First-principles data

monoclinic Ba3LaAg4 (Pm) by r²SCAN → mean atoms-in-molecules (AIM) charge on Ba 1.09 e, mean atoms-in-molecules (AIM) charge on La 1.23 e, mean atoms-in-molecules (AIM) charge on Ag -1.13 e
rhombohedral Ti2Be17 (R-3m) by r²SCAN → mean atoms-in-molecules (AIM) charge on Ti 1.32 e
orthorhombic BaGdAuTe3 (Cmcm) by r²SCAN+rVV10 → mean atoms-in-molecules (AIM) charge on Ba 1.41 e, mean atoms-in-molecules (AIM) charge on Gd 1.76 e, mean atoms-in-molecules (AIM) charge on Au -0.43 e, mean atoms-in-molecules (AIM) charge on Te -0.91 e
CsSbBr6 (C2/m) by r²SCAN+rVV10 → mean atoms-in-molecules (AIM) charge on Cs 0.88 e, mean atoms-in-molecules (AIM) charge on Sb 1.84 e, mean atoms-in-molecules (AIM) charge on Br -0.45 e
orthorhombic ZrCo2Sn2 (Pmmn) by r²SCAN → mean atoms-in-molecules (AIM) charge on Zr 1.46 e, mean atoms-in-molecules (AIM) charge on Co -0.71 e, mean atoms-in-molecules (AIM) charge on Sn -0.01 e
tetragonal Li2Mg3Pt2Ga (P-4m2) by r²SCAN → mean atoms-in-molecules (AIM) charge on Li 0.84 e, mean atoms-in-molecules (AIM) charge on Mg 1.52 e, mean atoms-in-molecules (AIM) charge on Pt -3.12 e, mean atoms-in-molecules (AIM) charge on Ga 0.00 e
monoclinic AsSe6IF6 (P2/c) by r²SCAN+rVV10 → mean atoms-in-molecules (AIM) charge on As 3.26 e, mean atoms-in-molecules (AIM) charge on Se 0.14 e, mean atoms-in-molecules (AIM) charge on I 0.17 e, mean atoms-in-molecules (AIM) charge on F -0.71 e
tetragonal Ba5Ca4 (I4/mmm) by r²SCAN → mean atoms-in-molecules (AIM) charge on Ba 0.43 e, mean atoms-in-molecules (AIM) charge on Ca -0.54 e
D023 MgAg3 by r²SCAN → mean atoms-in-molecules (AIM) charge on Mg 1.57 e, mean atoms-in-molecules (AIM) charge on Ag -0.52 e
rhombohedral Rb4SrBr6 (R-3c) by r²SCAN+rVV10 → mean atoms-in-molecules (AIM) charge on Rb 0.85 e, mean atoms-in-molecules (AIM) charge on Sr 1.55 e, mean atoms-in-molecules (AIM) charge on Br -0.82 e
tetragonal YIrAl4Si2 (P4/mmm) by r²SCAN → mean atoms-in-molecules (AIM) charge on Y 1.68 e, mean atoms-in-molecules (AIM) charge on Ir -5.07 e, mean atoms-in-molecules (AIM) charge on Al 1.90 e, mean atoms-in-molecules (AIM) charge on Si -2.11 e
Pb5Al3F19 phase V by r²SCAN → mean atoms-in-molecules (AIM) charge on Pb 1.65 e, mean atoms-in-molecules (AIM) charge on Al 2.64 e, mean atoms-in-molecules (AIM) charge on F -0.85 e
orthorhombic La3Pd2Au9 (Immm) by r²SCAN → mean atoms-in-molecules (AIM) charge on La 1.74 e, mean atoms-in-molecules (AIM) charge on Pd -0.22 e, mean atoms-in-molecules (AIM) charge on Au -0.53 e
monoclinic Cs2Rh2NpS6 (C2/m) by r²SCAN+rVV10 → mean atoms-in-molecules (AIM) charge on Cs 0.80 e, mean atoms-in-molecules (AIM) charge on Rh 0.60 e, mean atoms-in-molecules (AIM) charge on Np 1.97 e, mean atoms-in-molecules (AIM) charge on S -0.79 e
monoclinic La2SiO4(CN2) (P21/c) by r²SCAN → mean atoms-in-molecules (AIM) charge on La 2.23 e, mean atoms-in-molecules (AIM) charge on Si 3.30 e, mean atoms-in-molecules (AIM) charge on C 1.73 e, mean atoms-in-molecules (AIM) charge on O -1.57 e, mean atoms-in-molecules (AIM) charge on N -1.60 e
hexagonal LaNi2Ga3 (P6/mmm) by r²SCAN → mean atoms-in-molecules (AIM) charge on La 1.42 e, mean atoms-in-molecules (AIM) charge on Ni -0.45 e, mean atoms-in-molecules (AIM) charge on Ga -0.18 e